{"formula": "the reaction CHCHCHCCH* → CHCHCH* + CHC* on Al-terminated RuAl(100)", "xc": "harmonic transition-state theory on r2SCAN+rVV10//rev-vdW-DF2", "remark": "the same calculation in rev-vdW-DF2 missed its lab check on barriers", "log10 of the forward rate constant in s⁻¹ (200 °C)": -2.5, "log10 of the forward rate constant in s⁻¹ (300 °C)": 0.4, "log10 of the forward rate constant in s⁻¹ (400 °C)": 2.4, "log10 of the backward rate constant in s⁻¹ (300 °C, per site at unit coverages)": 5.6}
{"formula": "the reaction CH2CCH* → CH2C* + CH* on Ru/Si-terminated CsCl-type RuSi(110)", "xc": "harmonic transition-state theory on rev-vdW-DF2", "remark": "this method missed its lab check on barriers", "log10 of the forward rate constant in s⁻¹ (200 °C)": 4.2, "log10 of the forward rate constant in s⁻¹ (300 °C)": 5.8, "log10 of the forward rate constant in s⁻¹ (400 °C)": 6.9, "log10 of the backward rate constant in s⁻¹ (300 °C, per site at unit coverages)": 5.3}
{"formula": "Al(N(CH3)2)F* → AlF* + N(CH3)2* on the Al-terminated Al3Ti(110) surface", "xc": "harmonic transition-state theory on r2SCAN+rVV10//rev-vdW-DF2", "remark": "the same calculation in rev-vdW-DF2 missed its lab check on barriers", "log10 of the forward rate constant in s⁻¹ (200 °C)": 2.7, "log10 of the forward rate constant in s⁻¹ (300 °C)": 4.6, "log10 of the forward rate constant in s⁻¹ (400 °C)": 5.9, "log10 of the backward rate constant in s⁻¹ (300 °C, per site at unit coverages)": 8.2}
{"formula": "splitting of Ru(CO)4* into co-products Ru(CO)3* and CO* on the (0001) face of ruthenium", "xc": "harmonic transition-state theory on r2SCAN+rVV10//rev-vdW-DF2", "remark": "the same calculation in rev-vdW-DF2 missed its lab check on barriers; it probably has a faster way to split; an earlier saddle may be higher", "log10 of the forward rate constant in s⁻¹ (200 °C)": 9.8, "log10 of the forward rate constant in s⁻¹ (300 °C)": 10.5, "log10 of the forward rate constant in s⁻¹ (400 °C)": 11.0, "log10 of the backward rate constant in s⁻¹ (300 °C, per site at unit coverages)": 5.8, "log10 of the reaction probability per collision from the gas (300 °C)": 0.0}
{"formula": "the reaction CHOH* → COH* + H* on Si-terminated Mo5Si3(110)", "xc": "harmonic transition-state theory on optB88-vdW//rev-vdW-DF2", "remark": "the same calculation in rev-vdW-DF2 missed its lab check on barriers", "log10 of the forward rate constant in s⁻¹ (200 °C)": 9.6, "log10 of the forward rate constant in s⁻¹ (300 °C)": 10.3, "log10 of the forward rate constant in s⁻¹ (400 °C)": 10.9, "log10 of the backward rate constant in s⁻¹ (300 °C, per site at unit coverages)": 4.3}
{"formula": "the reaction cyclo[CCCHCHCHCH]* → CCHCHCHCHC* on Si-terminated Mo3Si(110)", "xc": "harmonic transition-state theory on RPBE//rev-vdW-DF2", "log10 of the forward rate constant in s⁻¹ (200 °C)": -2.3, "log10 of the forward rate constant in s⁻¹ (300 °C)": 0.5, "log10 of the forward rate constant in s⁻¹ (400 °C)": 2.4, "log10 of the backward rate constant in s⁻¹ (300 °C)": 8.9}
{"formula": "Ir(111): BHOC(CF3)(CHC(CF3)(O))* -> BOC(CF3)(CHC(CF3)(O))* + H*", "xc": "harmonic transition-state theory on rev-vdW-DF2", "remark": "this method missed its lab check on barriers; the barrier may be too low, as DFT didn't follow the whole path", "log10 of the forward rate constant in s⁻¹ (200 °C)": 11.6, "log10 of the forward rate constant in s⁻¹ (300 °C)": 11.8, "log10 of the forward rate constant in s⁻¹ (400 °C)": 11.9, "log10 of the backward rate constant in s⁻¹ (300 °C, per site at unit coverages)": 5.9}
{"formula": "surface reaction CH2NH(a) → CH2N(a) + H(a) on the Si termination of HfSi(210) (unit cell axes b < c < a)", "xc": "harmonic transition-state theory on rev-vdW-DF2", "remark": "this method missed its lab check on barriers", "log10 of the forward rate constant in s⁻¹ (200 °C)": 4.4, "log10 of the forward rate constant in s⁻¹ (300 °C)": 6.0, "log10 of the forward rate constant in s⁻¹ (400 °C)": 7.1, "log10 of the backward rate constant in s⁻¹ (300 °C, per site at unit coverages)": 2.6, "log10 of the reaction probability per collision from the gas (300 °C)": 0.0}